DFT results

* Al2CNSc6 (Fm-3m), under uniaxial strain of +1.2% in the [111] direction: r2SCAN electronic density of states near the Fermi level (within about 0.2 eV) 0.319 states/eV per atom, E_strained − E_unstrained 1.686 meV per atom, σ_uniaxial (tensile > 0) 2.529 GPa
* AlScGa (P63/mmc), on the lattice of MgScGa: r2SCAN electronic density of states near the Fermi level (within about 0.2 eV) 0.621 states/eV per atom
* costibite (CoSSb): GAM electronic density of states near the Fermi level (within about 0.2 eV) 0.203 states/eV per atom
* GeSi2VW2 (Cmmm), in the Ti2VSi2Ge lattice: SG4 electronic density of states near the Fermi level (within about 0.2 eV) 0.658 states/eV per atom
* lanthanum aluminum oxide La3AlO (Pm-3m), shear strain of +3.38% between the [110] and [001] directions: LDA+SOC electronic density of states near the Fermi level (within about 0.2 eV) 0.644 states/eV per atom
* lanthanum calcium silicide LaCaSi4 (I-4m2): PBEsol electronic density of states near the Fermi level (within about 0.2 eV) 0.375 states/eV per atom, direction-averaged Drude plasma frequency 4.153 eV, ħω_p,ab 4.670 eV, ħω_p,c 2.852 eV, (ρλ)_avg over directions 18.24 10⁻¹⁶ Ω m², basal-plane ρλ 15.79 10⁻¹⁶ Ω m²
* niobium molybdenum nitride NbMoN (P4/nmm), (001) plane strained biaxially by +1%: LDA electronic density of states near the Fermi level (within about 0.2 eV) 0.324 states/eV per atom, E_strained − E_unstrained 5.157 meV per atom, average in-plane stress (tensile positive) 6.696 GPa
* Al2Ga3N3P2 (R3m): r2SCAN electronic density of states near the Fermi level (within about 0.2 eV) 0.063 states/eV per atom
* CaRu2Ga3 (P6/mmm): OFR2 electronic density of states near the Fermi level (within about 0.2 eV) 0.829 states/eV per atom
* manganese gallium silicide MnGaSi (I4/mmm): HSE06 electronic density of states near the Fermi level (within about 0.2 eV) 0.207 states/eV per atom, shear modulus (VRH average) 91.92 GPa, isotropic Young's modulus in the Voigt–Reuss–Hill (VRH) scheme 230.5 GPa, C11 295.4 GPa, C12 100.9 GPa, C13 74.40 GPa
* ordered Hf0.5Zr0.5Mo (P4/mmm), in the HfTaMo2 lattice: OFR2 electronic density of states near the Fermi level (within about 0.2 eV) 1.523 states/eV per atom, Fermi-surface average of v_F 4.213 10⁵ m/s
* BaMgZnGa2 (I-4m2), -1% uniaxial strain along [110]: HSE06 electronic density of states near the Fermi level (within about 0.2 eV) 0.387 states/eV per atom, E_strained − E_unstrained 0.378 meV per atom, σ_uniaxial (tensile > 0) -0.594 GPa
* CGe3 (P3m1), (10-10) plane strained biaxially by -0.8%: PBEsol electronic density of states near the Fermi level (within about 0.2 eV) 0.206 states/eV per atom, Fermi-surface average of v_F 4.561 10⁵ m/s, direction-averaged Drude plasma frequency 3.459 eV, (ρλ)_avg over directions 24.88 10⁻¹⁶ Ω m², E_strained − E_unstrained 1.317 meV per atom, average in-plane stress (tensile positive) -1.611 GPa
* ErHBr2 (P63/mmc): LDA (VWN) electronic density of states near the Fermi level (within about 0.2 eV) 2.957 states/eV per atom, spin polarisation of the electronic states near the Fermi level -96.50 %, maximum site-projected spin moment 2.734 Bohr magnetons
* W-Cr compound W3Cr5 (P4/mmm): LDA electronic density of states near the Fermi level (within about 0.2 eV) 0.650 states/eV per atom
* NiO2Sb (C2221), under uniaxial strain of +1% in the [100] direction: r2SCAN electronic density of states near the Fermi level (within about 0.2 eV) 0.117 states/eV per atom, spin polarisation of the electronic states near the Fermi level -65.48 %, maximum site-projected spin moment 1.058 Bohr magnetons, E_strained − E_unstrained 0.361 meV per atom, σ_uniaxial (tensile > 0) 0.791 GPa